Computed values

| Crystal | System | Theory | Remark | (-1/-3) charge transition level above the VBM of amorphous Si₃N₄ [eV] | CTL (-1/-3) depth below the a-Si₃N₄ CBM [eV] | (-1/-3) charge transition level above the VBM of amorphous SiO₂ [eV] | CTL (-1/-3) depth below the a-SiO₂ CBM [eV] |
|---|---|---|---|---|---|---|---|
| interstitial-type N defect near the boundary of a SiO₂ layer on Si₃N₄ | 1.1 Å deep in a-SiO₂ from interface 2, 1 N + 1 Si bonded in charge state +1, 3 Si bonded in charge state -3 | HSE06 hybrid DFT | one site in one model; includes a wider rearrangement of the stack; the defect moves or rebonds away from this site; not converged with the cell's size; an unsure charge correction; this method missed its lab check | 2.75 | 1.70 | 5.08 | 2.39 |